Computed values

| Compound | Space group | Case | experiment | Theory | Remark | Transverse elastic wave velocity in the polycrystal [km s⁻¹] | Elastic Debye temperature θ_D [K] |
|---|---|---|---|---|---|---|---|
| PbCs2Cl4 | C2/m | - | - | r2SCAN | - | 1.503 | 152.0 |
| CrRuGa | P3m1 | - | - | r2SCAN | - | 3.191 | 442.7 |
| Ga5NiEr | P4/mmm | in the ScNiGa5 lattice | - | r2SCAN | - | 2.607 | 343.6 |
| Ni4Pd3Pt | I4/mmm | - | - | PBEsol | - | 2.692 | 385.2 |
| Tl2ScYSe4 | P2/m | - | - | r2SCAN | - | 2.033 | 222.3 |
| Cu2ZnSnO4 | P1 | - | - | SevenNet-0 (machine-learned potential) | - | 2.165 | 309.9 |
| HgBeGe2P4 | Ama2 | - | - | PET-MAD-S 1.6 (machine-learned potential) | - | 2.987 | 364.5 |
| CaAgZnSi2 | C2 | - | - | SevenNet-l3i5 (machine-learned potential) | - | 2.350 | 295.8 |
| MoTa2Ti | Immm | - | - | PBEsol | - | 2.399 | 313.6 |
| TaNbW6 | Amm2 | - | - | PET-OMAD-S (machine-learned potential) | - | 2.367 | 313.0 |
| V2NiCoSb4 | P-31m | - | - | PET-OMat-S (machine-learned potential) | - | 2.572 | 324.1 |
| fcc zirconium | - | - | Zr (P63/mmc): transverse speed of sound 2.3 km/s; Zr (α (hcp), P63/mmc): Debye temperature 291 K | rev-vdW-DF2 | - | 2.104 | 248.3 |
| Ni3PtFe2Cr2 | I4mm | - | - | r2SCAN | doubtful: it relaxed to a cell whose proportions differ from the given one's by over 8% | 2.986 | 430.3 |
| Ni5CoFeMn | Amm2 | - | - | PBEsol | - | 3.533 | 531.9 |
| Al3Cr | I4/mmm | - | - | HSE06 | - | 4.701 | 620.1 |
| BAl3As2P2 | Pm | - | - | PBEsol | - | 3.944 | 488.3 |
| CoNiCu3 | Cm | - | - | PET-OMat-S (machine-learned potential) | - | 2.701 | 400.2 |
| Ga3Co2Mn | P4/mmm | - | - | r2SCAN | - | 2.841 | 409.1 |
| Fe3CrNb2 | P6_3/mmc | - | - | PBEsol | - | 3.352 | 479.9 |
| Zn2Pd5Cd | P4/mmm | - | - | MACE-MPA-0 (machine-learned potential) | - | 2.057 | 275.4 |
| CsAuHgTe2 | Cmme | - | - | PBEsol | - | 0.770 | 78.41 |
| Ir3Ta | Pmmn | - | - | r2SCAN | - | 3.012 | 404.9 |
| La2Co3RuGe4 | P-4m2 | - | - | PBEsol | - | 2.803 | 360.9 |
| PtCaP6 | C2/m | - | - | r2SCAN | - | 2.584 | 311.2 |
| AlRbP | C2/m | - | - | r2SCAN | - | 2.640 | 294.2 |
| Al5Ga2P7 | R3m | - | - | PBEsol | - | 4.085 | 495.3 |
| Ir2Ti | Fd-3m | - | - | r2SCAN | - | 2.905 | 385.2 |
| Al2Ga2InP5 | I-4m2 | - | - | PBEsol | - | 3.520 | 421.0 |
| copper germanium telluride | Cm | Cm-type ordering | - | MACE-MPA-0 (machine-learned potential) | - | 1.538 | 169.6 |
| FeMnCsO6 | P-31c | - | - | PET-OMat-S (machine-learned potential) | not the ground state | 2.003 | 263.9 |
| InCo3Sc2 | P6_3/mmc | - | - | PBEsol | - | 2.254 | 306.8 |
| CoMn7 | R-3m | - | - | PBEsol | - | 2.846 | 430.2 |